Simulation summary

electron-induced heterolysis TiCl3(NCO) → TiCl3⁺ + NCO⁻ in the gas phase
functional: ωB97M-V//ωB97X-D3(BJ)
remark: not checked against measurements
thermochemical onset at 0 K: 9.45 eV

fragmentation of a free AlH molecule into atomic aluminum and the H⁻ anion upon electron capture
functional: CCSD(T)//ωB97X-D3(BJ)
remark: not checked against measurements
thermochemical onset at 0 K: 2.34 eV

gas-phase negative ion formation via e⁻ + SiCl2 → SiCl⁻ + Cl
functional: PBE0-D3(BJ)//ωB97X-D3(BJ)
remark: not checked against measurements
thermochemical onset at 0 K: 3.10 eV

the gas-phase dissociative ionization e⁻ + Fe(CO)2(NO)2 → Fe(CO)2(NO) + NO⁺ + 2 e⁻
functional: r²SCAN-D4//ωB97X-D3(BJ)
remark: not checked against measurements
thermochemical onset at 0 K: 12.15 eV

the gas-phase dissociative ionization e⁻ + TiCp2Cl2 → TiCpCl2⁺ + Cp + 2 e⁻
functional: r²SCAN-D4//ωB97X-D3(BJ)
remark: not checked against measurements
thermochemical onset at 0 K: 9.88 eV

gas-phase dissociative electron attachment e⁻ + Mo(cod)(CO) → Mo(cod)⁻ + CO, cod: 1,5-cyclooctadiene
functional: r²SCAN-D4//ωB97X-D3(BJ)
remark: not checked against measurements; a ground state's spin is unsure
thermochemical onset at 0 K: 1.14 eV

H⁻ production by DEA to gas-phase (SiH3)2O with SiH2(OSiH3) as the neutral fragment
functional: CCSD(T)//ωB97X-D3(BJ)
remark: not checked against measurements
thermochemical onset at 0 K: 3.24 eV

H⁻ production by DEA to gas-phase GaH2(PH3) with GaH(PH3) as the neutral fragment
functional: B2GP-PLYP-D3(BJ)//ωB97X-D3(BJ)
remark: not checked against measurements
thermochemical onset at 0 K: 1.37 eV